DFT (r2SCAN) predicts that AuInO₂ in R3̄m, #166 has a volume of 14.8 Å³ per atom. r2SCAN+rVV10 gives ordered Sn₀.₅Ge₀.₅S in Cmcm, #63 a volume of 27.0 Å³ per atom. DFT (r2SCAN) predicts that tetragonal tungsten bronze Ba₃Ta₅O₁₅ has a volume of 13.8 Å³ per atom. r2SCAN+rVV10 predicts that K₃La₂AsS₂ in R3̄m, #166 has a volume of 38.5 Å³ per atom. r2SCAN+rVV10 gives Mo₂SiSe₂S₄ in P2₁/m, #11 a volume of 19.0 Å³ per atom. DFT (r2SCAN) gives CaAg6 in I4/mmm a volume of 19.6 Å³ per atom. r2SCAN+rVV10 gives Sr₃Ag₈TiNb₃O₁₃ in P4/n, #85 a volume of 14.3 Å³ per atom. DFT (r2SCAN) predicts that La2AlI2 in P-3m1 has a volume of 38.6 Å³ per atom.